Computed values

Be(OH)F (P212121) / r2SCAN+rVV10 / calculated band gap 7.14 eV
Ti$_{2}$ReC (P4/mmm) / DFT-r2SCAN / total magnetic moment per atom 0.00 μB/atom
Hf$_{2}$(CN$_{2}$)N$_{2}$ (P-3m1) / DFT-HSE06 / calculated E$_{g}$^dir 3.87 eV / calculated band-gap energy (incl. SOC) 3.53 eV
BaIn$_{4}$ (I4/mmm) / r2SCAN+rVV10 / hyperbolic bandwidth 0.17 eV / chroma √(a*² + b*²) 4 / L* value 82 / CIELAB red–green component 0.00 / CIE 1976 colour parameter b* -4 / smallest principal plasma frequency ħω_p 2.53 eV